Computed values

Within r²SCAN, hexagonal Sc₃Zr₃MnAs₂ in #189 is found to have an electric field gradient (EFG) Vzz at arsenic nuclei of 1.56 ×10²¹ V/m², an EFG asymmetry parameter η at the As site of 0.49, an As quadrupolar coupling constant CQ (absolute value) of 11.8 MHz and a position of the highest-frequency peak in the arsenic NQR spectrum of 6.10 MHz.
Within r²SCAN, tetragonal VIr₄Ga₃ in #139 is found to have an Im ε_inter at ħω = 3 eV of 20 and an Im ε_inter at ħω = 5 eV of 8.7.
rhombohedral RbEuO₂ in #166 was studied in HSE06, where its calculated minimum direct band gap equals 3.56 eV.
Within r²SCAN, rhombohedral Hf₂MoAl₃ in #166 is found to have a PDOS(EF) of hafnium 5d orbitals per eV per atom of Hf of 1.01, a PDOS(EF) of molybdenum 4d orbitals per eV per atom of Mo of 0.76 and a PDOS(EF) of aluminum 3p orbitals per eV per atom of Al of 0.18.
orthorhombic AcSbO₂Se in #63 was studied in r2SCAN shifted to the HSE06 gap, where its index of refraction for a-polarized light (589 nm) equals 2.70, its refractive index along the b axis at 589 nm equals 2.53 and its n (E ∥ c, λ = 589 nm) equals 2.68.
orthorhombic Cu₃Te₂S in #63 was studied in r²SCAN, where its Im ε_inter at ħω = 0.5 eV equals 27, its Im ε_inter at ħω = 0.75 eV equals 13, its Im ε_inter at ħω = 1 eV equals 8.5, its Im ε_inter at ħω = 1.25 eV equals 7.2, its Im ε_inter at ħω = 1.5 eV equals 6.7 and its Im ε_inter at ħω = 2 eV equals 13.
Within HSE06, monoclinic K₂GeTe₄ in #14 is found to have a calculated band gap of 1.71 eV.
monoclinic NaCo(SO₄)F·2H₂O in #11 was studied in r2SCAN+U, where its spacing between the uppermost valence band and the next one of like spin equals 0.00 eV.
trigonal RaFeTeO₆ in #149 was studied in HSE06, where its calculated minimum direct band gap equals 1.52 eV and its calculated band-gap energy (incl. SOC) equals 1.45 eV.
Within r²SCAN, tetragonal La₆InBi in #123 is found to have a PDOS(EF) of lanthanum 5d orbitals per eV per atom of La of 1.25, a PDOS(EF) of lanthanum 4f orbitals per eV per atom of La of 0.14, a PDOS(EF) of indium 5s orbitals per eV per atom of In of 0.017, a PDOS(EF) of indium 5p orbitals per eV per atom of In of 0.39, a PDOS(EF) of bismuth 6s orbitals per eV per atom of Bi of 0.015 and a PDOS(EF) of bismuth 6p orbitals per eV per atom of Bi of 0.19.
Within r2SCAN+rVV10, monoclinic BiMnSe₃ in #11 is found to have a total DOS at the Fermi energy calculated with SOC of 0.32 per eV per atom.
monoclinic Na₃Sb₃O₆(AsO₄)₂ in #14 was studied in HSE06, where its calculated minimum direct band gap equals 3.84 eV, its calculated band-gap energy (incl. SOC) equals 3.62 eV and its calculated minimum vertical band gap in the presence of SOC equals 3.84 eV.